compound & symmetry & system & functional & remark & result \\
\hline
alpha-quartz SiO2 & P3221 & F on O's site next to interstitial H, net spin 1 μB at charge +1 and 0 μB at charge 0 & HISS & one charge is never the lowest (negative U); one vibration describes it poorly; from an extrapolated curve; such barriers missed their lab check, and real ones can be far lower & Marcus-theory energy barrier to electron capture, initial charge +1 0.96 eV; height of the crossing point above the initial-state minimum in the configuration coordinate diagram, hole capture at q = 0 0.06 eV; Marcus activation energy for hole capture by the defect in charge state 0 0.18 eV \\
rutile (TiO₂) & - & Ga_{Ti}, net spin 1 μB at charge 0 and 0 μB at charge -1 & DD-r²SCAN & depends on the cell's size; from an extrapolated curve; such barriers missed their lab check, and real ones can be far lower & Marcus-theory energy barrier to electron capture, initial charge 0 0.63 eV \\